First-principles data

[DFT (PBEsol)] CaLaPt2Si4 in Amm2: formation energy from the elements = -1.0 eV/atom